Computed values

compound, space group, method, result
BePdF6, P-1, r²SCAN+rVV10, volume 11 Å^3/atom
Tl₄SI₂, "C2/m, No. 12", rev-vdW-DF2, density 7.29 g/cm³
RbNa₂HoBr₆, "C2, No. 5", r²SCAN+rVV10, formation energy per atom -2.0 eV per atom
Na₂LiSn, "Fm-3m, No. 225", DFT-r2SCAN, net spin moment 0.0 Bohr magnetons per atom